CaGe4O9 [C2, #5], p-type carriers by r2SCAN+SOC (remark: The holes are so heavy that they may hop rather than move in bands, which the calculation assumes) → highest power factor over relaxation time (300 K) 15 ×10¹⁰ W/(m K² s), highest power factor over relaxation time (600 K) 15 ×10¹⁰ W/(m K² s), highest power factor over relaxation time (900 K) 15 ×10¹⁰ W/(m K² s)
antifluorite Rb2S [Fm-3m, #225], conduction electrons by HSE06+SOC → highest power factor over relaxation time (300 K) 2.5 ×10¹⁰ W/(m K² s), highest power factor over relaxation time (600 K) 6.9 ×10¹⁰ W/(m K² s), highest power factor over relaxation time (900 K) 12 ×10¹⁰ W/(m K² s)
Mg3TiO8B2 [Pmc21, #26], conduction electrons by HSE06+SOC → highest power factor over relaxation time (300 K) 7.2 ×10¹⁰ W/(m K² s), highest power factor over relaxation time (600 K) 7.7 ×10¹⁰ W/(m K² s), highest power factor over relaxation time (900 K) 7.1 ×10¹⁰ W/(m K² s)
BiAgCa [P63mc, #186], conduction electrons by r2SCAN+SOC (remark: The undoped crystal's own electrons and holes change the coefficient by 10 μV/K or more up to 10²⁰ per cm³ at 300 K, up to 10²⁰ at 600 K and up to 10²¹ at 900 K, and the second set's often at heavier doping and lower temperature too. Those values hang on the overlap, and on giving electrons and holes the same relaxation time. r2SCAN can close a real gap. HSE06 gives these bands no gap) → highest power factor over relaxation time (300 K) 19 ×10¹⁰ W/(m K² s), highest power factor over relaxation time (600 K) 59 ×10¹⁰ W/(m K² s), highest power factor over relaxation time (900 K) 94 ×10¹⁰ W/(m K² s)
LuBa2SbO6 [Fm-3m, #225], conduction electrons by HSE06+SOC → highest power factor over relaxation time (300 K) 2.5 ×10¹⁰ W/(m K² s), highest power factor over relaxation time (600 K) 6.7 ×10¹⁰ W/(m K² s), highest power factor over relaxation time (900 K) 13 ×10¹⁰ W/(m K² s)
rock-salt LaN [Fm-3m], holes by r2SCAN+SOC (remark: The undoped crystal's own electrons and holes change the coefficient by 10 μV/K or more up to 10¹⁹ per cm³ at 300 K, up to 10²⁰ at 600 K and up to 10²⁰ at 900 K, and the second set's often at heavier doping and lower temperature too. Those values, of which some even have their sign reversed, hang on the gap, and on giving electrons and holes the same relaxation time. r2SCAN usually makes a gap too narrow. HSE06 gives these bands a gap of 0.65 eV) → highest power factor over relaxation time (with a coefficient of at least 100 microvolt per K, 300 K) 15 ×10¹⁰ W/(m K² s)
Sr2(O2)F2 [C2/m], electrons by HSE06+SOC → highest power factor over relaxation time (300 K) 16 ×10¹⁰ W/(m K² s), highest power factor over relaxation time (600 K) 45 ×10¹⁰ W/(m K² s), highest power factor over relaxation time (900 K) 70 ×10¹⁰ W/(m K² s)
Ni2In-type SrF2, conduction electrons by HSE06+SOC → highest power factor over relaxation time (300 K) 3.1 ×10¹⁰ W/(m K² s), highest power factor over relaxation time (600 K) 8.8 ×10¹⁰ W/(m K² s), highest power factor over relaxation time (900 K) 16 ×10¹⁰ W/(m K² s)
SnAg3Y3S8 [R-3m, #166], conduction electrons by r2SCAN+SOC (remark: The undoped crystal's own electrons and holes change the coefficient by 10 μV/K or more up to 10¹⁹ per cm³ at 600 K and up to 10¹⁹ at 900 K, and the second set's often at heavier doping and lower temperature too. Those values hang on the gap, and on giving electrons and holes the same relaxation time. r2SCAN usually makes a gap too narrow. HSE06 gives these bands a gap of 1.05 eV) → highest power factor over relaxation time (300 K) 5.8 ×10¹⁰ W/(m K² s), highest power factor over relaxation time (600 K) 15 ×10¹⁰ W/(m K² s), highest power factor over relaxation time (900 K) 23 ×10¹⁰ W/(m K² s)
HfSeS [P3m1, #156], conduction electrons by HSE06+SOC → highest power factor over relaxation time (300 K) 30 ×10¹⁰ W/(m K² s), highest power factor over relaxation time (600 K) 79 ×10¹⁰ W/(m K² s), highest power factor over relaxation time (900 K) 120 ×10¹⁰ W/(m K² s)
BiAgOS [P4/nmm, #129], p-type carriers by HSE06+SOC → highest power factor over relaxation time (300 K) 18 ×10¹⁰ W/(m K² s), highest power factor over relaxation time (600 K) 45 ×10¹⁰ W/(m K² s), highest power factor over relaxation time (900 K) 65 ×10¹⁰ W/(m K² s)
K3BAs2 [C2/c, #15], p-type carriers by HSE06+SOC → highest power factor over relaxation time (with a coefficient of at least 100 microvolt per K, 300 K) 4.3 ×10¹⁰ W/(m K² s)